DFT results

GaP (space group R-3m) | mBJ | calculated smallest valence-to-conduction band gap at the same k-point 1.815 eV; vs lab value: GaP (F-43m): smallest direct gap 2.9 eV (0 K)